When C<sub>8</sub>H<sub>8</sub>F<sub>4</sub>I<sub>2</sub>N<sub>2</sub> in P2<sub>1</sub>/c is calculated with r2SCAN+rVV10, the E<sub>form</sub> is -0.35 eV atom⁻¹.
We ran r2SCAN+U on Na<sub>2</sub>Co<sub>3</sub>Cl<sub>8</sub> in R-3m and found that its E<sub>form</sub> is -1.37 eV atom⁻¹.